PBE+D3(BJ) predicts that S7 Se1 Ta2 W2 (P3m1, No. 156) has a density of 7.769 g/cm³, a mean distance to the nearest neighbour of 2.448 Å, a lattice constant a of 3.243 Å, a lattice constant c of 24.24 Å and a mean distance from the W site to its 6 nearest neighbours of 2.451 Å.
PBE+D3(BJ) predicts that Re2 Se1 Te3 (P3m1, No. 156) has a density of 9.974 g/cm³, a mean distance to the nearest neighbour of 2.635 Å, a lattice constant a of 3.520 Å, a lattice constant c of 12.94 Å and a mean distance from the Re site to its 6 nearest neighbours of 2.651 Å.
GGA-PBE predicts that Cr1 Nb1 O6 Pb1 Sr1 (F4̄3m, No. 216) has a density of 7.040 g/cm³, a mean distance to the nearest neighbour of 2.154 Å, a lattice constant a of 7.966 Å and a mean distance from the Pb site to its 12 nearest neighbours of 2.816 Å.
In experiments on HfO2 (phase not stated), the density is 10.2 g/cm³. DFT-LDA gives rutile HfO₂ (P4₂/mnm, No. 136) a density of 9.633 g/cm³, a mean distance to the nearest neighbour of 2.060 Å, a lattice constant a of 4.777 Å, a lattice constant c of 3.180 Å and a mean distance from the Hf site to its 6 nearest neighbours of 2.063 Å.
r²SCAN predicts that KAgI₂ (potassium silver iodide) (P3̄m1, No. 164) has a density of 4.685 g/cm³, a mean distance to the nearest neighbour of 3.205 Å, a lattice constant a of 4.566 Å, a lattice constant c of 7.869 Å and a mean distance from the I site to its 6 nearest neighbours of 3.299 Å.
GGA-PBEsol predicts that Bi₂PbSnO₆ (bismuth lead tin oxide) (Pmm2, No. 25) has a density of 8.352 g/cm³, a mean distance to the nearest neighbour of 2.140 Å, a lattice constant a of 3.756 Å, a lattice constant b of 7.665 Å, a lattice constant c of 5.801 Å and a mean distance from the Bi site to its 6 nearest neighbours of 2.438 Å.
GGA-PBE gives Mn₂GaAl₂Si (manganese gallium aluminum silicide) (P4mm, No. 99) a density of 4.995 g/cm³, a mean distance to the nearest neighbour of 2.496 Å, a lattice constant a of 3.818 Å, a lattice constant c of 5.968 Å and a mean distance from the Si site to its 9 nearest neighbours of 2.580 Å.
Experimentally, Ca2 O4 Si1 (P-3m1) has a density of 2.96 g/cm³ (α, 1773 K, X-ray powder diffraction) and a = 5.526 Å (α, 1773 K, X-ray powder diffraction). GGA-PBEsol predicts that Ca2 O4 Si1 (P3̄m1, No. 164) has a density of 3.169 g/cm³, a mean distance to the nearest neighbour of 1.801 Å, a lattice constant a of 5.557 Å, a lattice constant c of 6.749 Å and a shortest distance from Ca to another atom of 2.074 Å.